DFT results

Calculations on the (010) surface plane of monoclinic Sr2Sc2O5 [C2/m] (8.2 Å thick film) with BLYP yield an ionization energy of 3.74 eV.
Calculations on the Bi_Se defect (site 3 of 5) in trigonal ordered HfSnS1.5Se2.5 [P3m1] (1 in every 15 substituted) with r²SCAN+D3(BJ) (remark: doubtful: the moment doesn't fit the electron count, so bands are partly filled on this k-mesh) yield a theoretical gap between filled and empty levels of 0.000 eV.